First-principles data

compound	space group	system	experimental value	method	result
Au3Cu	Pm-3m	+1.2% shear strain between [110] and [001]	-	PET-OMat-S (machine-learned potential)	lowest optical-branch frequency at the BZ center (negative for an imaginary mode) 73.16 cm⁻¹
Li2PbS3	No. 44	on the lattice of Li2SnS3	-	PBEsol	lowest optical-branch frequency at the BZ center (negative for an imaginary mode) 56.75 cm⁻¹
KMgZnBO3Br2	No. 146	-	-	PBEsol	lowest optical-branch frequency at the BZ center (negative for an imaginary mode) 35.41 cm⁻¹
CsSnGaCl6	No. 149	-	-	PBEsol	lowest optical-branch frequency at the BZ center (negative for an imaginary mode) -39.04 cm⁻¹; mean electronic dielectric constant ε∞ 3.062; static refractive index n(0) averaged over directions 1.750; signed birefringence (nε − nω) -0.205
L12 Pt3In	Pm-3m	-	-	HISS	lowest optical-branch frequency at the BZ center (negative for an imaginary mode) 111.3 cm⁻¹
BaAuSn	No. 194	-	-	MACE-MPA-0 (machine-learned potential)	lowest optical-branch frequency at the BZ center (negative for an imaginary mode) 34.26 cm⁻¹
MnRu2Bi	Fm-3m	on the lattice of MnRu2Sb	-	PBEsol	lowest optical-branch frequency at the BZ center (negative for an imaginary mode) 189.3 cm⁻¹
NbWTiC3	P3m1	on the lattice of NbWSiC3	-	PBEsol	lowest optical-branch frequency at the BZ center (negative for an imaginary mode) 48.58 cm⁻¹
Cd3Se2Te	No. 156	-	-	bond-order (force field)	lowest optical-branch frequency at the BZ center (negative for an imaginary mode) 27.17 cm⁻¹
V3Mo5	No. 123	at 12 GPa	-	PET-OMat-S (machine-learned potential)	lowest optical-branch frequency at the BZ center (negative for an imaginary mode) 71.01 cm⁻¹
SrPdAg4	No. 187	on the lattice of SrPdCu4	-	r2SCAN	lowest optical-branch frequency at the BZ center (negative for an imaginary mode) -45.09 cm⁻¹
orthorhombic gadolinium scandate	-	+3% uniaxial strain along [100], other dimensions held	-	PBEsol	lowest optical-branch frequency at the BZ center (negative for an imaginary mode) 76.69 cm⁻¹
TiNbMoCu	No. 216	-1% biaxial strain in the (001) plane	-	r2SCAN	lowest optical-branch frequency at the BZ center (negative for an imaginary mode) 169.8 cm⁻¹
Sn3Ge2C	No. 119	-	-	PBEsol	lowest optical-branch frequency at the BZ center (negative for an imaginary mode) 43.81 cm⁻¹
V5Pt	Cmmm	-	-	PBEsol	lowest optical-branch frequency at the BZ center (negative for an imaginary mode) 155.9 cm⁻¹
CdZnHg4Se4Te2	No. 8	at 4 GPa	-	PBEsol	lowest optical-branch frequency at the BZ center (negative for an imaginary mode) 12.44 cm⁻¹
Sc2RuNi	No. 123	at 10 GPa	-	SevenNet-0 (machine-learned potential)	lowest optical-branch frequency at the BZ center (negative for an imaginary mode) 67.52 cm⁻¹
diyttrium carbide electride	-	-1.6% biaxial strain in the (0001) plane	-	HSE12s	lowest optical-branch frequency at the BZ center (negative for an imaginary mode) 134.9 cm⁻¹
Hf3Ti2In	Cmmm	at 3 GPa	-	HSE06	lowest optical-branch frequency at the BZ center (negative for an imaginary mode) 97.08 cm⁻¹
marcasite iron disulfide	-	-0.75% biaxial strain in the (001) plane	unstrained FeS2 (pyrite, Pa-3): thermal conductivity = 37.9 W/(m K) (273 K)	PBEsol	lowest optical-branch frequency at the BZ center (negative for an imaginary mode) 210.8 cm⁻¹; orientation-averaged phonon thermal conductivity at 300 K 74.30 W/mK; average κL at 300 K (isotopically pure) 81.13 W/mK
Bi12SnO20	No. 197	-3.6% uniaxial strain along [111], other dimensions held	-	PBEsol	lowest optical-branch frequency at the BZ center (negative for an imaginary mode) 47.01 cm⁻¹
GeSi6C	No. 156	+1.5% biaxial strain in the (0001) plane, other dimensions held	-	GFN1-xTB (tight binding)	lowest optical-branch frequency at the BZ center (negative for an imaginary mode) 31.25 cm⁻¹
2H-WS2	P63/mmc	+1.12% shear strain between [11-20] and [0001]	-	r²SCAN+D3(BJ)	lowest optical-branch frequency at the BZ center (negative for an imaginary mode) 25.42 cm⁻¹
HfTiN	No. 156	-	-	PET-OMat-S (machine-learned potential)	lowest optical-branch frequency at the BZ center (negative for an imaginary mode) 159.7 cm⁻¹